{"compound": "monoclinic GaIn2AlTe2SeS", "space_group": "Cm, #8", "method": "PET-OMat-S+D3(BJ) (machine-learned potential)", "volume [Å³ per atom]": 29.9}
{"compound": "monoclinic Sr2SiF8", "space_group": "C2/m, #12", "method": "r2SCAN", "lowest optical phonon at the zone centre (negative if imaginary) [cm⁻¹]": 77.39, "mean electronic relative permittivity": 2.036, "long-wavelength refractive index (mean over directions)": 1.427}